DFT results

## monoclinic zirconium oxide, barium incorporated on the zirconium sublattice (BaZr), charge -1, spin 1/2, about C1 symmetry, nucleus: Ba with 8 O at 2.39 to 3.28 Å, part of the defect, 4.45 Å from the atom with the most spin
DD-PBE0 on HSE06 geometries results
remark: this charge is never the stable one; the isotropic part lacks core polarization
isotropic ¹³⁷Ba hyperfine coupling a: 87.9 MHz
anisotropic ¹³⁷Ba hyperfine parameter b (A∥ = a + 2b): 28.3 MHz

## interstitial H near the interface of HfO2 on Ga-terminated GaAs(001), 2.5 Å into the GaAs from interface 2, the lower cation-terminated (001) face of GaAs against HfO2, bonded to 1 As at charge +1, bonded to 1 Ga at charge -1, Fermi level at the VBM of GaAs, against H2 molecules
HISS results
remark: one site in one model; not checked against measurements
E^f (q = +1): 0.29 eV
E^f (q = 0): 1.62 eV

## gas-phase protolysis Pt(CH3)CpI2 + HI → PtCpI3 + CH4
PBE0-D3(BJ)//ωB97X-D3(BJ) results
remark: the same calculation in ωB97M-V missed its lab check on transition metals' reaction enthalpies
reaction enthalpy ΔH_r (298 K): -82.8 kJ mol⁻¹

## antimonselite (antimony(III) selenide), titanium incorporated on the antimony sublattice (TiSb), Wyckoff position 4c, coordinated by 5 Se at an average distance of 2.84 Å
DD-RSH-CAM results
remark: a lower state may be missing; this method missed its lab check on levels
ZPL energy for electron capture by the +1 charge state: 0.74 eV
relaxation energy for electron capture in charge state +1: 0.36 eV
average phonon energy ⟨ħω⟩ for electron trapping at a defect of charge +1: 24 meV
Huang–Rhys factor (lower bound) for electron capture in the +1 charge state: 15.4
classical nonradiative multiphonon (NMP) barrier for electron capture in charge state +1: 0.10 eV
luminescence band maximum for radiative capture of an electron by the defect with charge +1: 0.38 eV

## cubic nickel disilicide in Fm-3m, randomly distributed substitutional Cl on Si sites, mean over directions with stationary atoms, defect-to-lattice-site ratio 2.9:100, or 4% of the silicon positions
r2SCAN + Kubo-Greenwood on PBEsol geometries results
remark: many defects may have changed form on relaxing
residual electrical resistivity: 68.6 micro-ohm cm
ρ_res/c (c = defect concentration): 24 μΩ cm per % of sites

## non-crystalline Ga-Zn oxide of metal composition Ga:Zn = 5:1, O atom (bonded to 3 Ga; 2.97 Å from the defect) at an O vacancy (charge 0; the missing O was bonded to 2 Ga and 1 Zn; nearest metals Ga at 1.4 Å, Ga at 1.6 Å, Zn at 2.3 Å, Ga at 2.8 Å and Ga at 3.2 Å)
r2SCAN results
remark: such values missed their lab check; a learned potential made the glass
C_Q(¹⁷O): 4.97 MHz
quadrupolar asymmetry: 0.28

## hexagonal tungsten monocarbide in P-6m2, cadmium incorporated on the tungsten sublattice (CdW)
RPBE on r2SCAN geometries results
remark: not checked against measurements
heat of solution of cadmium (references: bulk Cd and bulk W): 6.08 eV

## interstitial O near the interface of amorphous HfO2 on amorphous In2O3, 1.0 Å into the amorphous In2O3 from interface 1, bonded to 1 Hf + 2 In at charge +2, bonded to 2 Hf + 2 In at charge -2
TASK results
remark: one site in one model; a metastable level in HSE06; the glass itself may hold the carrier; the defect moves or rebonds away from this site; not converged with the cell's size; its depth differs with its charge; the same calculation in HSE06 missed its lab check
0/-1 trap level above the valence band edge of amorphous In2O3: 1.07 eV
-1/-2 trap level above the valence band edge of amorphous In2O3: 0.52 eV

## amorphous Ga2O3, Ga atom (bonded to 5 O; to 4 O without the defect; 3.73 Å from the defect) at an O vacancy holding one H (charge -1; as H on metal; the missing O was bonded to 3 Ga; nearest metals Ga at 1.6 Å, Ga at 1.9 Å, Ga at 2.1 Å, Ga at 3.2 Å and Ga at 3.4 Å)
LAK on r2SCAN geometries results
remark: such values missed their lab check; a learned potential made the glass; metals trap two of the electrons
quadrupole interaction constant C_Q of the ⁷¹Ga nucleus: -32.7 MHz

## monoclinic hafnium dioxide, vacancy on the oxygen sublattice complexed with magnesium incorporated on the hafnium sublattice (VO–MgHf), O site in a shell of 3 Hf, mean radius 2.08 Å, charge states 0 and -1 with net moments of 0 μB and 1 μB respectively, the 0 state being metastable
HSE06 results
(−/0) level relative to the valence band maximum: 4.42 eV
(−/0) level's depth below the conduction band minimum: 1.29 eV

## diamond cubic elemental silicon in Fd-3m, selenium at a substitutional site complexed with gold at a substitutional site (SeSi–AuSi), charge +1, spin 1, about C3v symmetry, nucleus: Si with 3 Si at 2.33 to 2.34 Å and 1 Au at 2.40 Å, 2.4 Å from the atom with the most spin, mean of 3 alike
DD-PBE0 on HSE06 geometries results
remark: the ground state is unsure
Voronoi spin population of the atom: 0.241 electrons

## additional germanium atom in the amorphous Ru70Ta30 matrix, geometry-optimized from the largest cavities, site average
r2SCAN results
remark: not checked against measurements; a learned potential made the glass; other atoms move most in some hops
solution energy at the saddle point of the lowest-barrier hop, relative to bulk Ge: 0.84 eV

## the reaction Ru(dmbd)(CO)3* → Ru(dmbd)(CO)2* + CO* on Ru(0001) precovered with 7.5 CO per nm², 1.59 nm² cell, dmbd: 2,3-dimethylbutadiene
harmonic transition-state theory on r2SCAN+rVV10//rev-vdW-DF2 results
remark: the same calculation in rev-vdW-DF2 missed its lab check on clean surfaces' barriers; may be too fast, as any rise to the separated fragments isn't counted
decadic logarithm of the forward rate coefficient in s⁻¹ at 200 °C: 10.9
decadic logarithm of the forward rate coefficient in s⁻¹ at 300 °C: 11.3
decadic logarithm of the forward rate coefficient in s⁻¹ at 400 °C: 11.6
log10 γ (reaction probability per gas-phase collision with the surface, no blocking by the layer, 300 °C): 0.0

## rhombohedral barium titanium oxide, phosphorus at an interstitial site (P(i)), using elemental reference phases for the atomic chemical potentials
rev-vdW-DF2 with HSE06 band edges results
remark: a lower state may be missing; not checked against measurements
defect formation energy with E_F halfway between the VBM and CBM: 1.61 eV
energetically most favorable charge state, Fermi level halfway between VBM and CBM: 3 e

## MgZn7Se8 in F-43m, C on Se's site, an ordered alloy, on the 16e site with 3 Zn + 1 Mg neighbours at a mean 2.47 Å, in the growth that favours it most, with chemical potentials relative to the elements of 0 eV for C and -1.7 eV for Se
r2SCAN with HSE06 band edges results
remark: the defect may not keep this charge in a larger cell; not checked against measurements
E_form at the VBM (q = +3): 4.35 eV

## interstitial O near the interface of amorphous Al2O3 on bixbyite In2O3(001), 5.0 Å into the amorphous Al2O3 from interface 1, bonded to 2 Al + 1 O at charge 0, bonded to 3 Al at charge -2, Fermi level at the VBM of bixbyite In2O3, against O2 molecules
HISS results
remark: one site in one model; not checked against measurements
E^f (q = 0): 1.00 eV

## the aqueous oxidation of the Si-Si bond of SiH2-SiH2 in the ring SiH2(SiH2)4 (a cluster model of amorphous silicon) by H2O2, 3 further explicit waters, etchant at 1 mol/L, an alternative to the lowest path found, one-step oxidation
ωB97M-V/SMD//B3LYP-D4 results
remark: this method missed its lab check
overall free-energy barrier ΔG‡ (25 °C, largest climb from the reactants or any earlier minimum): 138.9 kJ mol⁻¹

## luzonite Ga3AlAs4 in P-43m, interstitial Ag, an ordered alloy
DD-RSH-CAM results
nearest-neighbor Ag-Al distance (charge state +1): 2.60 Å

## O dangling bond on a single Si with the O exchanged for F, near the interface of amorphous SiO2 deposited on monolayer MoS2, at a depth of 0.5 Å in amorphous SiO2 from interface 1
r2SCAN+rVV10 results
remark: one site in one model; shallow levels aren't counted
stable charge state across the band gap of monolayer MoS2: 0.00 e

## initially bare α-Al2O3(1-102), after adsorbing 6.6 HBr per nm², reaction HBr(g) → HBr(surface, split or whole), 1.22 nm² cell
rev-vdW-DF2//r2SCAN+rVV10 results
remark: not checked against measurements; a rebuilt layer, which a real surface needn't reach
integral reaction energy at this coverage, averaged from zero coverage: -1.55 eV
incremental reaction energy, averaged from 4.1 per nm² up to this coverage: -1.05 eV

## IrCl(CO)3 adsorbed on Al/Ir-terminated IrAl(110) precovered with 3.9 C2H5 per nm², 1.02 nm² cell
RPBE//rev-vdW-DF2 results
remark: the same calculation in rev-vdW-DF2 missed its lab check on clean surfaces; an adsorbed state may be short-lived; it may split as it lands
change in adsorption energy relative to the clean surface (positive = weaker binding): 1.11 eV

## cubic scandium(III) oxide, vacancy on the oxygen sublattice complexed with fluorine incorporated on the oxygen sublattice (VO–FO), in the energetically most favorable arrangement on its migration route
PBEsol results
remark: a rival form or path lies close; not checked against measurements
lowest principal value of the defect elastic dipole, q = +1, Fermi energy at the valence-band maximum (expansion positive): -0.4 eV
middle of the three eigenvalues of the elastic dipole P, charge state q = +1, Fermi level pinned at the VBM, P > 0 for expansion: 1.4 eV
P_1 in the +1 charge state for E_F = E_v (elastic dipole principal values ordered P_1 ≥ P_2 ≥ P_3, positive for dilatation of the crystal): 2.1 eV

## hexagonal Al3Ir in P63/mmc, freestanding [10-10]-oriented nanowire, 0.56 nm in diameter,, 12 atoms/cell, cell formula Al9Ir3
RPBE on rescaled r2SCAN geometries results
remark: not checked against measurements; partly reconstructed from the ideal cut
per-atom excess energy E_exc vs. bulk (0 K): 1.032 eV atom⁻¹
energy relative to bulk, normalised to the nominal surface area (T = 0 K): 1.49 J/m²

## clean (111) surface of Au, reaction TiCl4 → TiCl3* + Cl* (dissociative adsorption), 1.16 nm² slab cell
transition-state theory on rev-vdW-DF2//r2SCAN+rVV10 results
remark: r2SCAN+rVV10 missed its lab check on barriers
log10 of the rate constant in s⁻¹ from the adsorbed state at 300 °C: 6.0
log10 of the rate constant in s⁻¹ from the adsorbed state at 400 °C: 6.9

## gas-phase formation of GeH3Cl and BHCl2 from GeH4 and BCl3 via ligand exchange
r2SCAN-D4//ωB97X-D3(BJ) results
remark: not checked against measurements
enthalpic barrier at 298 K from infinitely separated reactants along the singlet reaction path: 101.1 kJ mol⁻¹

## As2Se3 in C2/m, interstitial Ni, in the growth that favours it most, with chemical potentials relative to the elements of -0.79 eV for Ni
r2SCAN+rVV10 with HSE06 band edges results
remark: a lower state may be missing; the defect may not keep this charge in a larger cell; not checked against measurements
E_form at the VBM (q = +4): 0.78 eV

## Zn(C2H5)_ads + WOF4_ads → Zn(C2H5)F_ads + WOF3_ads over W(110)
harmonic transition-state theory on rev-vdW-DF2 results
remark: this method missed its lab check on barriers; a lower path, on which other bonds change too, may exist; only an estimate, as no saddle converged
log10 of the forward rate constant in site⁻¹ s⁻¹ at 200 °C and unit coverages: 0.8
log10 of the forward rate constant in site⁻¹ s⁻¹ at 300 °C and unit coverages: 3.0
log10 of the forward rate constant in site⁻¹ s⁻¹ at 400 °C and unit coverages: 4.5

## bulk AlN (P63mc) in which lead occupies 2.78% of the aluminum positions (impurity density 1.3×10²¹ cm⁻³), without spin-orbit coupling, periodic arrangement of neutral dopant atoms, undoped bulk r2SCAN cell dimensions
LAK on r2SCAN geometries results
remark: not checked against measurements
doping-induced valence band edge shift (aligned at the host cores): 0.006 eV
remaining spectral weight at the top of the valence band: 82 %
Pb character of the VBM: 1.9 %
exchange splitting of the valence band maximum (minority minus majority spin): 0.067 eV

## cubic Y2O3 in Ia-3, F on O's site next to a vacancy of Y, charge -1, spin 1/2, on the Y site with 6 O at a mean 2.28 Å, about C1 symmetry, nucleus: O with 3 Y at 2.15 to 2.21 Å, 3.19 Å from the atom with the most spin
r2SCAN on HSE06 geometries results
remark: this charge is never the stable one; in a test radical the isotropic part was over 25% off the all-electron value
isotropic hyperfine interaction with the oxygen-17 nucleus: -6.14 MHz
anisotropic part b of the ¹⁷O hyperfine interaction (A∥ = a_iso + 2b): -6.94 MHz

## ordered Hf0.5Zr0.5O2 in Pc, silicon incorporated on the hafnium sublattice complexed with magnesium incorporated on the hafnium sublattice (SiHf–MgHf), polar orthorhombic phase, Hf and Zr in alternate (001) planes, charge -1, spin 1/2, about C1 symmetry, nucleus: Si with 4 O at 1.60 to 1.69 Å and 1 Zr at 2.94 Å, part of the defect, 3.24 Å from the atom with the most spin
PBEsol on HSE06 geometries results
remark: this charge is never the stable one; the isotropic part lacks core polarization
isotropic hyperfine interaction with the ²⁹Si nucleus: 2.69 MHz
anisotropic HF interaction constant b for ²⁹Si (defined by A∥ = a + 2b): -0.36 MHz

## substitutional Nb at the Co site 0.9 Å below the Co/Si-terminated CoSi(100) surface
BEEF-vdW on rescaled rev-vdW-DF2 geometries results
remark: the same calculation in rev-vdW-DF2 missed its lab check on pure metals
segregation energy E_seg with respect to the same type of site at a depth of 4.3 Å (negative if this site is favoured): -1.57 eV

## the reactant complex of the gas-phase protolysis Nb(OH)3Cl2 + H2O → Nb(OH)4Cl + HCl, singlet
r2SCAN-D4//ωB97X-D3(BJ) results
remark: not checked against measurements
enthalpy relative to the separated reactants at 298 K: -57.6 kJ mol⁻¹